{"formula": "orthorhombic Ti₂Cr", "sg": "Cmcm", "case": "-1.5% biaxial strain in the (001) plane", "xc": "PBEsol", "mean atomic volume [Å^3/atom]": 14.4}
{"formula": "monoclinic Cs₂BiSbN₂", "sg": "Cm", "xc": "r²SCAN", "electronic DOS in a window of about ±0.4 eV centered on the Fermi energy [states/eV per atom]": 0.615, "highest Gamma-point phonon wavenumber of the calculated cell [cm⁻¹]": 2041, "enthalpy of mixing ΔH_mix from the C2/m end members CsBiN and CsSbN [meV per atom]": -3.011}
{"formula": "monoclinic Te₄Sb₃AsCl₄", "sg": "Cm", "xc": "rVV10", "heat of formation [eV atom⁻¹]": -0.49}
{"formula": "orthorhombic Cu₂PbS₂Se", "sg": "Imm2", "xc": "PET-MAD-S 1.6 (machine-learned potential)", "heat of formation [eV atom⁻¹]": -0.32}